Simulation summary

According to optB88-vdW//rev-vdW-DF2, the elementary step cyclo[C(C(CH2)2)CHCHC(CH3)CHCH]* -> cyclo[C(C(CH2)2)CCHC(CH3)CHCH]* + H* on the Ru(10-15) surface (remark: not checked against measurements) has a reaction energy at infinite separation of the adsorbed species of -0.03 eV.